Simulation summary

At the r²SCAN+rVV10 level, Cu₃NbTe₂Se₂ in No. 35 shows a calculated Eg of 1.11 eV.